Simulation summary

r2SCAN+rVV10 run on AlMe3 adsorbed on bare Si0.5Ge0.5(100), with buckled dimers (p(2×2)), coverage 0.82 per nm², reacted: split into AlC2H6 (on Ge and Si) and CH3 (on Si), 1 Al-C bond opened (remark: this method missed its lab check; one random arrangement of the alloy; counts from the monomer, though the vapour can be largely dimers) finished: reactive adsorption energy relative to the gas-phase molecule (negative = exothermic) = -2.45 eV
LDA on r2SCAN+rVV10 geometries run on short-circuited Ag/PbTiO3/Ag heterostructure (tetragonal P4mm film, all layers (001)-oriented), 17 cation planes thick, ending in TiO2, fcc Ag strained to fit the film, abrupt single-domain model (remark: the same calculation in r2SCAN+rVV10 missed its lab check; the electrode is strained by up to 5.0%; carriers spilled into the film in r2SCAN+rVV10, so barriers and fields reflect a pinned band edge, not the interface; includes any change in the interface's bonding) finished: change in electron Schottky barrier height on polarization reversal (P away from minus toward the electrode) = 1.04 eV